First-principles data

Co2CaO4 [Pm, monoclinic] by HSE06 hybrid DFT => computed E_gap 4.01 eV